Simulation summary

crystal & symmetry & case & method & remark & result \\
\hline
niobium titanium phosphide (NbTi$_3$P$_2$) & I4mm & - & MS-PBEl & - & calculated band gap 0.00 eV \\
Hf$_2$Ir$_2$Co$_2$InPb & P$\bar{4}$m2 & - & WC & - & density of states within about 0.2 eV of the Fermi level 0.358 states/eV per atom; spin polarisation near the Fermi level 46.08 %; largest spin moment on one atom 1.276 μB \\
Ru2CoNiAl4 & P4mm & - & r²SCAN & - & density of states within about 0.2 eV of the Fermi level 0.522 states/eV per atom \\
La-Pd-Al compound LaPdAl & P$\bar{6}$m2 & - & r²SCAN & - & lattice constant a 4.464 Å; lattice constant c 4.118 Å; density 6.362 g/cm³; mean distance to the nearest neighbour 2.818 Å \\
AgCuBr6 & P312 & - & LAK & - & density of states within about 0.2 eV of the Fermi level 1.208 states/eV per atom \\
KFeTa2O6 & Fm-3m & - & MACE-MPA-0 (machine-learned potential) & not the ground state & longitudinal speed of sound in a polycrystal 6.619 km/s; transverse speed of sound in a polycrystal 3.613 km/s; elastic Debye temperature 510.6 K \\
Au-Mn-Li compound Au$_4$Mn$_2$Li$_3$ & C2/m & - & PET-OMat-S (machine-learned potential) & - & bulk modulus 70 GPa \\
yttrium cobalt telluride (Y$_3$CoTe) & P2$_1$/m & sheared by +3% between the [010] and [100] axes & vdW-DF-C09 & - & calculated band gap 0.00 eV \\
chromium silver selenide (Cr$_2$AgSe$_4$) & Fd$\bar{3}$m & moments at tetrahedral angles & GGA-PBEsol & - & mean distance to the nearest neighbour 2.498 Å \\
MgLa$_2$SiSe$_6$ & R$\bar{3}$ & - & GGA-PBEsol & - & elastic constant C11 95.68 GPa; elastic constant C13 32.46 GPa; elastic constant C33 70.06 GPa; elastic constant C44 4.29 GPa; hole mass (harmonic mean over directions) 0.445 m_e \\
Ba-Mg-Bi compound Ba$_2$MgBi$_2$ & Cmc2$_1$ & -2.4% axial strain in the [010] direction & GGA-PBEsol & - & volume 38.6 Å³ per atom \\
ordered Ge$_{1.5}$Si$_{1.5}$C & Pm & (001) in-plane biaxial strain of +1.5% & PET-MAD-S 1.6 (machine-learned potential) & - & volume 16.5 Å³ per atom \\